compound, space group, case, functional, remark, result
Rh6Zn3Al2Ga, Cmmm, -, PBEsol, -, lowest ω_opt(Γ) (< 0 if imaginary) 99.46 cm-1
ZrRu2N, P4/nmm, -, PBEsol, -, lowest ω_opt(Γ) (< 0 if imaginary) 86.15 cm-1
CaLa2GeO6, R-3, -, PBEsol, -, lowest ω_opt(Γ) (< 0 if imaginary) 92.15 cm-1; one-third of the trace of the high-frequency dielectric tensor 4.687; directionally averaged long-wavelength refractive index 2.165; n_e − n_o -0.072
C5H3ClN2O2, P1, -, rVV10, -, lowest ω_opt(Γ) (< 0 if imaginary) 62.97 cm-1
Cd5Zn2STe6, Cm, -, PET-OMat-S+D3(BJ) (machine-learned potential), -, lowest ω_opt(Γ) (< 0 if imaginary) 26.74 cm-1
Ta2CrCu, P4/mmm, -, HSE06, -, lowest ω_opt(Γ) (< 0 if imaginary) 96.41 cm-1
ScHfRuIn, P4mm, -, BEEF-vdW, -, lowest ω_opt(Γ) (< 0 if imaginary) 95.87 cm-1
AlB2-type CrB2, -, -1.5% biaxial strain in the (0001) plane, BEEF-vdW, -, lowest ω_opt(Γ) (< 0 if imaginary) 427.1 cm-1
Pb3Ge2O7, R-3c, -, PBEsol, -, lowest ω_opt(Γ) (< 0 if imaginary) 18.30 cm-1
ordered In0.5Al0.5P0.5Sb0.5, P3m1, -, SevenNet-0 (machine-learned potential), -, lowest ω_opt(Γ) (< 0 if imaginary) 60.84 cm-1
CaInNO, Pca21, -, SevenNet-l3i5 (machine-learned potential), -, lowest ω_opt(Γ) (< 0 if imaginary) 77.18 cm-1
Na5HCl4, I4/mmm, -, PET-MAD-S 1.6 (machine-learned potential), -, lowest ω_opt(Γ) (< 0 if imaginary) -53.16 cm-1
RbIrS2, P-3m1, -, MACE-MPA-0+D3(BJ) (machine-learned potential), -, lowest ω_opt(Γ) (< 0 if imaginary) 77.72 cm-1
KInI3, R3, -, PBEsol, -, lowest ω_opt(Γ) (< 0 if imaginary) 25.38 cm-1
ordered Cd0.5Hg0.5S0.5Se0.5, P3m1, -0.8% biaxial strain in the (0001) plane, PBEsol, -, lowest ω_opt(Γ) (< 0 if imaginary) 27.94 cm-1
L12 LaSn3, -, -, r²SCAN, -, lowest ω_opt(Γ) (< 0 if imaginary) 39.76 cm-1
Li3MgIn4, P-4m2, -, PET-OMAD-S (machine-learned potential), -, lowest ω_opt(Γ) (< 0 if imaginary) -67.01 cm-1
CrCo2, Cm, -, MACE-MPA-0 (machine-learned potential), -, lowest ω_opt(Γ) (< 0 if imaginary) 117.2 cm-1
C14H8ClNO2, P212121, at 4.5 GPa, MACE-MPA-0+D3(BJ) (machine-learned potential), doubtful: it relaxed to a cell whose proportions differ from the given one's by over 8%, lowest ω_opt(Γ) (< 0 if imaginary) 26.55 cm-1
Ba6HfSn3O14, Amm2, -, MACE-MPA-0+D3(BJ) (machine-learned potential), -, lowest ω_opt(Γ) (< 0 if imaginary) 66.15 cm-1
Pt2MoS4Se2, P-6m2, -, GFN1-xTB (tight binding), doubtful: this method may have relaxed the cell to another structure than the given one, lowest ω_opt(Γ) (< 0 if imaginary) -158.8 cm-1
hcp Ru, P63/mmc, -0.8% biaxial strain in the (0001) plane, EAM (force field), -, lowest ω_opt(Γ) (< 0 if imaginary) 151.6 cm-1
C16H10CdN4O2, P-1, -, rVV10, -, lowest ω_opt(Γ) (< 0 if imaginary) 19.17 cm-1
Ca2GeP2, Cmc21, -, PET-OMat-S (machine-learned potential), -, lowest ω_opt(Γ) (< 0 if imaginary) 64.19 cm-1
ScHfZr6, P-6m2, -, PET-OMat-S (machine-learned potential), -, lowest ω_opt(Γ) (< 0 if imaginary) 81.60 cm-1
CS2, P42/mnm, -, rVV10, -, lowest ω_opt(Γ) (< 0 if imaginary) 55.45 cm-1
UV2, Fd-3m, +1.5% uniaxial strain along [001], r²SCAN, -, lowest ω_opt(Γ) (< 0 if imaginary) 92.41 cm-1
La2Zn5In3, P-4m2, -, PBEsol, -, lowest ω_opt(Γ) (< 0 if imaginary) 30.03 cm-1
Sc4FeSeS2, P2/m, -, PBEsol, -, lowest ω_opt(Γ) (< 0 if imaginary) 63.68 cm-1
Ag2AuGaF6, C2/m, -, PBEsol, -, lowest ω_opt(Γ) (< 0 if imaginary) 61.29 cm-1
Mo5Sb4, I4/m, -, MACE-MPA-0 (machine-learned potential), -, lowest ω_opt(Γ) (< 0 if imaginary) 65.73 cm-1
C6H3I3, P212121, at 3 GPa, r²SCAN+D3(BJ), -, lowest ω_opt(Γ) (< 0 if imaginary) 30.42 cm-1